Simulation summary

We ran r2SCAN on Ba₂Au₃In₄Sb in P4̄m2 and found that its quadrupole coupling size (Sb) is 240 MHz and its highest NQR line (Sb) is 71.9 MHz.
When MnICl3 in P21/c is calculated with r²SCAN+U+rVV10, the quadrupole coupling size (I) is 2054 MHz and the highest NQR line (I) is 608 MHz.
We ran r²SCAN+rVV10 on Na2InNpSe4 in P2/m and found that its mean Bader charge (Na) is 0.85 e, its mean Bader charge (In) is 1.23 e, its mean Bader charge (Np) is 1.80 e and its mean Bader charge (Se) is -1.18 e.
We ran r2SCAN on Mg3Ga2Sn in P4/mmm and found that its nearest neighbours (Mg–Ga) is 2.91 Å and its nearest neighbours (Sn–Sn) is 3.17 Å.
When SrZnCo(PO₄)₂ in P1̄ is calculated with r²SCAN+U, the distance to the next valence band of its spin is 0.07 eV.
We ran r2SCAN on La₃RuCu in C2/m and found that its field gradient Vzz (Ru) is 11.5 ×10²¹ V/m², its field gradient's asymmetry (Ru) is 0.41, its quadrupole coupling size (Ru) is 128 MHz, its highest NQR line (Ru) is 37.4 MHz, its field gradient Vzz (Cu) is 4.15 ×10²¹ V/m² and its field gradient's asymmetry (Cu) is 0.54.
We ran r2SCAN on DyFe₄Al₈ in I4/mmm and found that its states at the Fermi level per eV per atom of its element (Dy 5d) is 0.52, its states at the Fermi level per eV per atom of its element (Fe 3d) is 0.89 and its states at the Fermi level per eV per atom of its element (Al 3p) is 0.19.
When Sc2Ni3Rh in R-3m is calculated with r2SCAN, the energy of formation is -0.57 eV per atom.
When CsCoZrSe₃ in P2₁/m is calculated with r²SCAN+rVV10, the mean electron mass is 0.68 electron masses.
When SrPt2GaSn in P21/m is calculated with r2SCAN (remark: elastically unstable), the density is 10.2 g/cm³.
When SrNi₂Si in Pmmn is calculated with r2SCAN, the width of hyperbolic range is 0.32 eV and the mean interband ε2 from 800 to 2500 nm is 19.
We ran r2SCAN on Sc₂Rh₅SnB₂ in P4/mbm and found that its field gradient Vzz (B) is -0.52 ×10²¹ V/m², its field gradient's asymmetry (B) is 0.51, its quadrupole coupling size (B) is 0.514 MHz and its highest NQR line (B) is 0.268 MHz.
When LaIrPdGe₂ in P4/nmm is calculated with r2SCAN, the plasma frequency is 4.37 eV, the rms Fermi velocity is 5.18 ×10⁵ m/s, the resistivity times mean free path is 13.8 ×10⁻¹⁶ Ω m², the lowest plasma frequency is 2.72 eV, the highest plasma frequency is 5.00 eV and the resistivity times mean free path along best axis is 10.7 ×10⁻¹⁶ Ω m².
We ran r2SCAN on Rb₃Rh₂IrSe₆ in C2/m and found that its mean electron mass is 0.38 electron masses.
When La₂GeBi in Cmcm is calculated with r²SCAN+rVV10, the colour CIELAB (L*) is 70, the colour CIELAB (a*) is 1, the colour CIELAB (b*) is -1 and the colour CIELAB (C*) is 2.
We ran r²SCAN+rVV10 on Cs₄NpO₅ in I4/m and found that its energy of formation is -2.37 eV per atom.
When Ca₃GaGe₃ in Imm2 is calculated with r2SCAN, the unscreened plasma energy of free electrons is 3.12 eV, the least unscreened plasma energy over polarisations is 1.79 eV, the lowest plasmon is 13.32 eV, the sunlight absorbed by an opaque piece is 57 %, the daylight through a 10 nm film is 36 % and the width of hyperbolic range is 0.40 eV.
We ran HSE06 on KBeGaBr₄ in P2₁/m and found that its computed least direct gap is 4.87 eV and its computed band gap with spin-orbit coupling is 4.60 eV.
When AuTa₂Se₆ in C2/m is calculated with r²SCAN+rVV10, the bulk modulus is 40 GPa.
We ran r2SCAN on Cs₂PtHg in P3̄m1 and found that its absorption of a small sphere in water (400 to 700 nm) is 21 μm²/μm³ and its absorption of a small sphere in water (700 to 1350 nm) is 9.4 μm²/μm³.
We ran r2SCAN on ordered CuSe₀.₅S₁.₅ in Pm and found that its permittivity at 633 nm (ε1) is -0.09 and its permittivity at 633 nm (ε2) is 2.1.
When Co₂NiPt in I4̄m2 is calculated with r2SCAN, the states at the Fermi level per eV per atom of its element (Co 3d) is 0.74, the states at the Fermi level per eV per atom of its element (Ni 3d) is 0.58 and the states at the Fermi level per eV per atom of its element (Pt 5d) is 0.34.
When TiWC in P2₁/c is calculated with r2SCAN, the nearest neighbours (W–C) is 2.10 Å and the nearest neighbours (Ti–C) is 2.11 Å.
When MgPdAgGa in F4̄3m is calculated with r2SCAN, the unscreened plasma energy of free electrons is 8.24 eV, the lowest plasmon is 2.36 eV, the width of clear window above plasmon is 0.02 eV, the plasmonic quality −ε1/ε2 at 633 nm is 6.5, the sunlight absorbed by an opaque piece is 22 % and the daylight through a 10 nm film is 79 %.